First-principles data

r2SCAN meta-GGA gives diniobium nitride (space group Pnnm) a magnitude of the N quadrupole coupling constant of 0.058 MHz and a highest N NQR frequency of 0.045 MHz.
r2SCAN+U predicts that Cs$_2$V$_4$O$_9$ (space group P4$_2$/m) has a magnitude of the V quadrupole coupling constant of 9.10 MHz and a highest V NQR frequency of 1.95 MHz.
r2SCAN+U gives K$_3$Ta$_2$MoO$_9$ (space group C2/m) a magnitude of the Mo quadrupole coupling constant of 0.272 MHz and a highest Mo NQR frequency of 0.077 MHz.
r2SCAN+rVV10 predicts that Fr2Sr2BiSb (space group P4mm) has a magnitude of the Bi quadrupole coupling constant of 107 MHz, a highest Bi NQR frequency of 17.9 MHz, a principal EFG component V$_{zz}$ at the Sb site of 3.98 ×10²¹ V/m², an electric field gradient asymmetry η at the antimony nucleus of 0.00, a magnitude of the Sb quadrupole coupling constant of 52.2 MHz and a highest Sb NQR frequency of 15.7 MHz.
r2SCAN meta-GGA gives BaBiNbO6 (space group P-31c, no. 163) a magnitude of the Bi quadrupole coupling constant of 42.1 MHz, a highest Bi NQR frequency of 7.02 MHz, a principal EFG component V$_{zz}$ at the Nb site of 0.47 ×10²¹ V/m², an electric field gradient asymmetry η at the niobium nucleus of 0.00, a magnitude of the Nb quadrupole coupling constant of 3.64 MHz and a highest Nb NQR frequency of 0.607 MHz.
r2SCAN meta-GGA predicts that Li$_2$PtAl$_2$ (space group R$\bar{3}$m) has a magnitude of the Al quadrupole coupling constant of 8.41 MHz and a highest Al NQR frequency of 2.52 MHz.
r2SCAN meta-GGA gives NbNi9Cu2 (space group P4/mmm) a magnitude of the Cu quadrupole coupling constant of 1.23 MHz and a highest Cu NQR frequency of 0.615 MHz.
r2SCAN meta-GGA gives GaHfF$_5$ (space group C2/c) a magnitude of the Hf quadrupole coupling constant of 2763 MHz and a highest Hf NQR frequency of 575 MHz.